Formula & Symmetry & System & Functional & Ideal shear strength of the (001) planes along a [GPa] & Shear strain at the peak stress [%] \\
\hline
Si$_{4}$C$_{4}$HF & #156 & plane: (0 0 1), along: 1 0 0 & DFT-r2SCAN & 0.2 & 3 \\
Ti$_{8}$TaTlSi$_{2}$C$_{6}$ & #164 & plane: (0 0 1), along: 1 0 0 & DFT-r2SCAN & 5.7 & 5 \\
Ta12O11 & P4/mmm & plane: (0 0 1), along: 1 0 0 & DFT-r2SCAN & 31.1 & 26 \\
tetragonal BaTiO$_{3}$ & - & plane: (0 0 1), along: 1 0 0 & DFT-r2SCAN & 10.0 & 15 \\
WReB4 & P-6m2 & plane: (0 0 1), along: 1 0 0 & DFT-r2SCAN & 41.8 & 20 \\
ZrTi2CdC2 & P63/mmc & plane: (0 0 1), along: 1 0 0 & DFT-r2SCAN & 2.5 & 6 \\
Co3B2 & P4/mbm & plane: (0 0 1), along: 1 0 0 & DFT-r2SCAN & 25.0 & 15 \\
ScNb$_{3}$B$_{8}$ & #191 & plane: (0 0 1), along: 1 0 0 & DFT-r2SCAN & 40.1 & 30 \\
Ta$_{2}$O$_{3}$ & #83 & plane: (0 0 1), along: 1 0 0 & DFT-r2SCAN & 15.5 & 25 \\
Ti$_{9}$PbSi$_{2}$C$_{6}$ & #164 & plane: (0 0 1), along: 1 0 0 & DFT-r2SCAN & 1.8 & 2 \\